First-principles data

r2SCAN with semicore states predicts that an O atom (bonded to 1 In, 1 Ga and 2 Zn at 1.84 to 2.46 Å) in a-InGaZnO₄ (cooling rate 270 K/ps) (defect-free, quenched sample 2) (remark: such values missed their lab check; a learned potential made the glass) has an electric quadrupole coupling constant C_Q of the O-17 nucleus of 2.94 MHz.